Formula & Space group & Case & Functional & Remark & Result & experiment \\
\hline
tetragonal TaCo2Ru & #123 & - & LDA & - & mean atomic volume 12.3 Å³/atom & - \\
Zr2Ti2GeSi & P4mm & +1% biaxial strain in the (001) plane & PBEsol & - & lowest zone-center optical phonon frequency (negative if imaginary) 128.1 1/cm & - \\
YWB4 & P6/mmm & - & MS1 & - & ΔEf -0.40 eV/atom & - \\
tetragonal CdZnPb2Bi4 & #82 & - & PBEsol & - & second-order elastic constant C33 46.49 GPa; second-order elastic constant C44 14.35 GPa; Poisson's ratio (Voigt–Reuss–Hill average) 0.367; speed of sound (longitudinal, polycrystalline) 2.500 km/s; vt (polycrystal) 1.146 km/s; θD from elastic constants 115.2 K & - \\
tetragonal Co2VSi3 & #115 & - & PBEsol & - & K0 198 GPa & - \\
rhombohedral Mg2Pb3S5 & #166 & - & HSE06 & - & computed smallest valence-to-conduction band gap at the same k-point 1.394 eV & - \\
rhombohedral Mg2CdSn2Te5 & #160 & cell parameters taken from Mg2CdZn2Te5 & r2SCAN & - & nearest-neighbor distance averaged over all atoms 2.782 angstrom; mean Sn-site bond distance (CN = 4) 2.985 angstrom & - \\
tetragonal Hf3Zn2Sn & #123 & - & r²SCAN-L & - & ΔEf -0.15 eV/atom & - \\
monoclinic PtPd4Bi & #12 & - & HSE06 & - & density of states N(E) averaged over approximately EF ± 0.4 eV 0.455 states/eV per atom & - \\
Mg2CdZn3O6 & P3m1 & - & PBEsol & - & orientationally averaged effective hole mass (harmonic average) 1.125 mₑ; modulus of rigidity (Hill average) 72.30 GPa; Hill-averaged Young's modulus 189.7 GPa; second-order elastic constant C11 274.0 GPa; second-order elastic constant C12 118.1 GPa & - \\
tetragonal Fe2Ni4MgHgN2 & #139 & - & PBEsol & - & ΔEf -0.14 eV/atom & - \\
rhombohedral GaAl3AsSb3 & #160 & - & PET-OMat-S+D3(BJ) (machine-learned potential) & - & K0 57 GPa & - \\
hexagonal PtSn & #194 & cell parameters taken from TiSn & SOGGA & doubtful: it relaxed to a cell whose proportions differ from the given one's by over 8% & computed energy band gap 0.00 eV & unstrained PtSn (B8_1, P63/mmc): band gap = 0 eV (a metal, no gap) \\
rhombohedral RuPt2Al4 & #166 & uniaxial [0001] strain of -2% & HSE12s+SOC & - & density of states N(E) averaged over approximately EF ± 0.2 eV 0.224 states/eV per atom; elastic strain energy 5.122 meV atom⁻¹; uniaxial stress (tension positive) -5.552 GPa & - \\
Zr2CSb & P63/mmc & - & LDA & without LO-TO splitting & maximum zone-center phonon frequency (no LO-TO splitting) 563 1/cm & - \\
hexagonal HfTiNS & #186 & - & HSE06 & - & ΔEf -1.62 eV/atom & - \\